Cu2HgSnTe4 [I-42m], element: Cu
functional: DFT-r2SCAN
lowest r2SCAN phonon frequency among zone-center optical and cell-doubling modes: 28 cm⁻¹